Calculated properties

TaSe2 (tantalum diselenide) (space group R-3m); r²SCAN+rVV10; enthalpy of formation -0.91 eV atom⁻¹
PtSbSe4 (space group C2/m); r²SCAN+rVV10; enthalpy of formation -0.29 eV atom⁻¹